DFT results

r2SCAN ΔSCF on r2SCAN+rVV10 geometries gives a C atom (bonded to 2 F and 2 C; C-F 1.31 to 1.42 Å, C-C 1.57 Å) of intact adsorbed octafluorocyclobutane on clean (0001) surface of β-Si$_3$N$_4$ (θ = 0.67 nm⁻²) (remark: its lab check passed, but had no case like this; the surface is metastable, as it has a lower form; at best metastable, as a reacted form is lower; less sure, as electrons probably drifted into a level that the hole pulls down) a C 1s core-level binding energy (CLBE, from the surface's pre-adsorption vacuum level, aligned to one measured peak) of 296.57 eV.
PBEsol ΔSCF on r2SCAN+rVV10 geometries gives a C atom (in C3H9O4Si; bonded to 2 H, O and C) of the adsorbed product of the step O-SiHMe(OEt)* + O3 → O-SiMe(OEt)(OOOH)* (earlier: SiHMe(OEt)2 binds at O-H and loses OEt as EtOH) on α-cristobalite SiO$_2$ (101) with silanol number α$_{OH}$ = 4.9 nm⁻² (single silanols) (θ = 0.61 nm⁻²) (remark: its lab check passed, but had no case like this; the product may have lower forms) a C 1s core-level binding energy (CLBE, from the surface's pre-adsorption vacuum level, aligned to one measured peak) of 292.37 eV.
r2SCAN ΔSCF on r2SCAN+rVV10 geometries predicts that a C atom (in C5HF6O2; bonded to H and 2 C, and to 2 Ta of the surface) of reacted hexafluoroacetylacetone (enol) (split into C5HF6O2 (on Ta) and H (on Ta)) on bare θ-TaN(0001), ending in Ta (θ = 1.12 nm⁻²) (remark: its lab check passed, but had no case like this; the surface is metastable, as it has a lower form; other products may be lower) has a C 1s binding energy (referenced to the Fermi level, calibrated to one measured line) of 284.65 eV.
HSE06 ΔSCF on r2SCAN+rVV10 geometries gives a C atom (in C2H5O; bonded to 2 H, O and C) of reacted Si(OEt)4 (split into C6H15FO3Si (with F from the slab, with no bond to the surface) and C2H5O (on Si)) on Si(100)-(2×1) with two F atoms per dimer, one at each end (θ = 0.85 nm⁻²) (remark: its lab check passed, but had no case like this; other products may be lower) a C 1s core-level binding energy (CLBE, from the surface's pre-adsorption vacuum level, aligned to one measured peak) of 291.83 eV.
RPBE ΔSCF on r2SCAN+rVV10 geometries gives a C atom (bonded to 2 H and 2 C) of intact adsorbed CpH on (2×2) phase of fcc-site O on Ir(111) at 1/4 ML coverage (θ = 0.98 nm⁻²) (remark: its lab check passed, but had no case like this; a bond of the surface opens) a C 1s binding energy (referenced to the Fermi level, calibrated to one measured line) of 284.21 eV.
r2SCAN ΔSCF on r2SCAN+rVV10 geometries gives a C atom (in C5HF6O2, which has no bond to the surface; bonded to H and 2 C) of reacted hexafluoroacetylacetone (enol) (split into C5HF6O2 (with no bond to the surface) and H (on O)) on OH/H$_2$O-terminated GaN(0001) (3:1, one adsorbate on each top Ga atom) (θ = 0.95 nm⁻²) (remark: its lab check passed, but had no case like this; the slab has an unscreened polarization field; the surface is metastable, as it has a lower form; the slab's own field lowers the top's lines by roughly 0.2 eV against the substrate's; other products may be lower) a C 1s core-level binding energy (CLBE, from the surface's pre-adsorption vacuum level, aligned to one measured peak) of 289.45 eV.
HSE06 ΔSCF on r2SCAN+rVV10 geometries predicts that a C atom (bonded to 2 H, O and C) of intact adsorbed EtOH on surface-hydroxylated m-HfO$_2$(001) (7.6 OH_br/nm²) (θ = 0.95 nm⁻²) (remark: its lab check passed, but had no case like this) has a C 1s core-level binding energy (CLBE, from the surface's pre-adsorption vacuum level, aligned to one measured peak) of 292.20 eV.
PBEsol ΔSCF on r2SCAN+rVV10 geometries gives a C atom (in C2H5; bonded to 3 H and C) of reacted ZnEt2 (split into C2H5Zn (on O) and C2H5 (on Al)) on bare non-crystalline Al$_2$O$_3$ (θ = 0.90 nm⁻²) (remark: its lab check passed, but had no case like this; one small patch, and a learned potential made the glass; other products may be lower) a C 1s core-level binding energy (CLBE, from the surface's pre-adsorption vacuum level, aligned to one measured peak) of 290.06 eV.
PBEsol ΔSCF on r2SCAN+rVV10 geometries predicts that a C atom (in C2H5; bonded to 3 H and C) of the adsorbed product of the step ZnEt* → Zn* + Et* (earlier: ZnEt2 dissociates at its bond to Et) on bare ($\bar{1}$11) surface of monoclinic ZrO$_2$ (θ = 0.75 nm⁻²) (remark: its lab check passed, but had no case like this; the product may have lower forms) has a C 1s core-level binding energy (CLBE, from the surface's pre-adsorption vacuum level, aligned to one measured peak) of 289.36 eV.
HSE06 ΔSCF on r2SCAN+rVV10 geometries predicts that a C atom (bonded to 3 H and N; one of 4 alike) of intact adsorbed SiMe2(NMe2)2 on buckled-dimer Si$_{0.5}$Ge$_{0.5}$(100)p(2×2) surface without adsorbates (θ = 0.82 nm⁻²) (remark: its lab check passed, but had no case like this; one random arrangement of the alloy; at best metastable, as a reacted form is lower) has a C 1s core-level binding energy (CLBE, from the surface's pre-adsorption vacuum level, aligned to one measured peak) of 291.83 eV.
PBEsol ΔSCF on r2SCAN+rVV10 geometries gives a C atom (in C3H9Si; bonded to 3 H and Si; C-Si 1.86 Å; one of 2 alike) of reacted SiMe3Cl (split into C3H9Si (on O) and Cl (on Zn)) on bare w-ZnO(10$\bar{1}$0) (θ = 0.75 nm⁻²) (remark: its lab check passed, but had no case like this; other products may be lower) a C 1s core-level binding energy (CLBE, from the surface's pre-adsorption vacuum level, aligned to one measured peak) of 289.10 eV.
r2SCAN ΔSCF on r2SCAN+rVV10 geometries gives a C atom (in C2H5Zn; bonded to 3 H and C) of reacted ZnEt2 (split into C2H5Zn (on Ru) and C2H5 (on Ru)) on 0.25 ML O(hcp)/Ru(0001)-(2×2) (θ = 0.57 nm⁻²) (remark: its lab check passed, but had no case like this; other products may be lower) a C 1s binding energy (referenced to the Fermi level, calibrated to one measured line) of 284.00 eV.
PBEsol ΔSCF on r2SCAN+rVV10 geometries predicts that a C atom (in CH3; bonded to 3 H, and to Ge of the surface; one of 2 alike) of the adsorbed product of the step AlMe2* → AlMe* + Me* (earlier: AlMe3 monomer dissociates at its bond to Me) on pristine p(2×2)-reconstructed Ge(100) with buckled dimers (θ = 0.78 nm⁻²) (remark: its lab check passed, but had no case like this; the product may have lower forms) has a C 1s core-level binding energy (CLBE, from the surface's pre-adsorption vacuum level, aligned to one measured peak) of 288.61 eV.
r2SCAN ΔSCF on r2SCAN+rVV10 geometries predicts that a C atom (bonded to 3 H and C) of intact adsorbed AlH3(NEtMe2) on clean Cu(111) surface (θ = 1.14 nm⁻²) (remark: its lab check passed, but had no case like this; at best metastable, as a reacted form is lower; the hole is probably overscreened in this small cell; a charge-transfer final state, so the main line may lie higher) has a C 1s binding energy (referenced to the Fermi level, calibrated to one measured line) of 286.05 eV.
PBEsol ΔSCF on r2SCAN+rVV10 geometries gives a C atom (in C2H6Al; bonded to 3 H and Al; C-Al 1.95 Å) of the adsorbed product of the step O-H* + AlMe3 → O-AlMe2* + CH4 on hydroxylated anatase TiO$_2$(001) at a terminal OH coverage of 4.7 nm⁻² (θ = 0.78 nm⁻²) (remark: its lab check passed, but had no case like this; the real surface's full reconstruction is left out; the product may have lower forms) a C 1s core-level binding energy (CLBE, from the surface's pre-adsorption vacuum level, aligned to one measured peak) of 288.10 eV.
r2SCAN ΔSCF on r2SCAN+rVV10 geometries gives a C atom (bonded to N and 3 C; C-N 1.49 Å, C-C 1.53 to 1.54 Å) of intact adsorbed W(NtBu)2(NMe2)2 on bare C54-phase TiSi$_2$(001) (θ = 0.64 nm⁻²) (remark: its lab check passed, but had no case like this; the thin slab distorts; the surface is metastable, as it has a lower form; partly dissociated, with a bond stretched by over 18%; a bond of the surface opens) a C 1s binding energy (referenced to the Fermi level, calibrated to one measured line) of 285.60 eV.
HSE06 ΔSCF on r2SCAN+rVV10 geometries predicts that a C atom (in C4H10GaO3; bonded to 3 H and C) of the adsorbed product of the step O-GaEt2* + O3 → O-GaEt(CH2CH2-OOOH)* (earlier: GaEt3 binds at O-H and loses Et as C2H6) on OH-terminated β-Ga$_2$O$_3$(010) with 5.8 terminal and 5.8 bridging hydroxyls per nm² (θ = 0.73 nm⁻²) (remark: its lab check passed, but had no case like this; the product may have lower forms) has a C 1s core-level binding energy (CLBE, from the surface's pre-adsorption vacuum level, aligned to one measured peak) of 289.62 eV.
r2SCAN ΔSCF on r2SCAN+rVV10 geometries gives a C atom (in C6H14N; bonded to H, N and 2 C; C-N 1.50 Å, C-C 1.53 Å) of the adsorbed product of the step SiH3(NiPr2) → SiH3* + NiPr2* on Mo(110) with half a monolayer of O adsorbed at three-fold hollows in a (2×1) pattern (θ = 0.89 nm⁻²) (remark: its lab check passed, but had no case like this; the product may have lower forms) a C 1s binding energy (referenced to the Fermi level, calibrated to one measured line) of 285.08 eV.
r2SCAN ΔSCF on r2SCAN+rVV10 geometries predicts that a C atom (bonded to 3 H and Si; one of 3 alike) of intact adsorbed SiMe3(NMe2) on bare zinc-blende ZnS(110) (θ = 0.82 nm⁻²) (remark: its lab check passed, but had no case like this) has a C 1s core-level binding energy (CLBE, from the surface's pre-adsorption vacuum level, aligned to one measured peak) of 289.78 eV.
r2SCAN ΔSCF on r2SCAN+rVV10 geometries predicts that a C atom (in C3H8AlO2; bonded to 3 H and C; one of 2 alike) of the adsorbed product of the step O-AlMe(OiPr)* + H2O → O-Al(OH)(OiPr)* + CH4 (earlier: AlMe2(OiPr) monomer binds at O-H and loses Me as CH4) on a-Ta$_2$O$_5$ functionalized with OH at 4.7 groups/nm² (θ = 0.79 nm⁻²) (remark: its lab check passed, but had no case like this; one small patch, and a learned potential made the glass; the surface is metastable, as it has a lower form; the product may have lower forms) has a C 1s core-level binding energy (CLBE, from the surface's pre-adsorption vacuum level, aligned to one measured peak) of 289.18 eV.
r2SCAN ΔSCF on r2SCAN+rVV10 geometries predicts that a C atom (in C2H5Zn; bonded to 3 H and C) of the adsorbed product of the step ZnEt2 → ZnEt* + Et* on W(110) with half a monolayer of O adsorbed at three-fold hollows in a (2×1) pattern (θ = 0.88 nm⁻²) (remark: its lab check passed, but had no case like this; the product may have lower forms) has a C 1s binding energy (referenced to the Fermi level, calibrated to one measured line) of 284.24 eV.
r2SCAN ΔSCF on r2SCAN+rVV10 geometries predicts that a C atom (bonded to 3 H and N) of intact adsorbed MeNH2 on bare NiSi(010), in the setting Pnma, whose b is the shortest axis (coverage 0.89 per nm²) (remark: its lab check passed, but had no case like this; the thin slab distorts; the surface is metastable, as it has a lower form) has a C 1s binding energy (referenced to the Fermi level, calibrated to one measured line) of 286.75 eV.
PBEsol ΔSCF on r2SCAN+rVV10 geometries gives a C atom (bonded to H, 2 C and Hf; one of 5 alike) of intact adsorbed HfCp(NMe2)3 on clean GaAs(110) slab (θ = 0.74 nm⁻²) (remark: its lab check passed, but had no case like this) a C 1s core-level binding energy (CLBE, from the surface's pre-adsorption vacuum level, aligned to one measured peak) of 289.93 eV.
PBEsol ΔSCF on r2SCAN+rVV10 geometries gives a C atom (in CH3In; bonded to 3 H and In) of the adsorbed product of the step O-H* + O-InMe2* → (O)2InMe* + CH4 (earlier: InMe3 binds at O-H and loses Me as CH4) on SnO$_2$(110) (rutile), hydroxylated, with 4.7 terminal OH/nm² and 4.7 bridging OH/nm² (θ = 0.78 nm⁻²) (remark: its lab check passed, but had no case like this; the product may have lower forms) a C 1s core-level binding energy (CLBE, from the surface's pre-adsorption vacuum level, aligned to one measured peak) of 289.38 eV.